Calculated properties

Hf2Zr2C3Cl2 (space group P-3m1, No. 164); r2SCAN+rVV10; photon-energy span of the hyperbolic band 0.10 eV; C* 6; L* 59; colour coordinate a* 1; b* component in CIE L*a*b* color space 6; lowest principal plasma energy 0.63 eV
YbCuAs (space group P6_3/mmc, No. 194); DFT-r2SCAN; formation energy from the elements -0.96 eV/atom
Sr2LaAlO5 (space group Fmmm, No. 69); DD-r2SCANH with spin-orbit coupling; computed VBM–CBM gap 6.18 eV
HgXe3 (space group P6_3/mmc, No. 194); DFT-HSE06; computed lowest direct bandgap 5.37 eV
YCu2Be2Al (space group Cmmm, No. 65); DFT-PBEsol; formation energy from the elements -0.28 eV/atom
TiBeB4 (space group Immm, No. 71); DFT-r2SCAN; volume per atom 8.1 Å³/atom
Fe4ZnB4 (space group Immm); r2SCAN, at 300 K with vibrations; r2SCAN volume at 300 K including vibrational effects 8.82 Å³/atom
antifluorite Na2S (space group Fm-3m, No. 225); DFT-PBEsol; ρ 1.89 g cm⁻³; vs experiment: density 1.856 g/cm³ (C1)